Simulation summary

LDA predicts that Co$_{3}$Sn$_{7}$ (space group Im$\bar{3}$m, No. 229) has an electronic DOS in a window of about ±0.4 eV centered on the Fermi energy of 0.483 states/eV per atom.